First-principles data

LAK gives monoclinic CrZrTi3N5 [Cm, no. 8] (remark: doubtful: it includes the strain energy of another functional's geometry) an energy of mixing from Ti3Cr2N5 and Ti3Zr2N5 in the C2/m structure of 24.86 meV/atom.